DFT results

* 1.3×10²¹ cm⁻³ Ge-doped SiC (polytype 4H, P63mc, C-site dopant fraction 2.78%), uncharged dopants in a regular array, each on a quasi-cubic site next to 4 silicon atoms, r2SCAN lattice as before doping, 3m symmetry at the dopant, SOC ignored: HSE06 on r2SCAN geometries (remark: not checked against measurements; another form is close in energy, and other methods may prefer it; the valence band edge is ill-defined) theoretical mean energy of the second-lowest Ge p level in the gap (above the valence band edge) 0.580 eV, theoretical bottom of the second-lowest Ge p level in the gap (above the valence band edge) 0.490 eV, theoretical top of the second-lowest Ge p level in the gap (above the valence band edge) 0.710 eV, filling of the second-lowest Ge p level in the gap 100 %, share on Ge of the second-lowest Ge p level in the gap 27 %